Simulation summary

CSn2Pb (Pmn21, no. 31)
functional: PBEsol
remark: doubtful: the cell and its end members may not have kept one structure
enthalpy of mixing ΔH_mix from the Pmmn end members CPb3 and CSn3: -20.82 meV per atom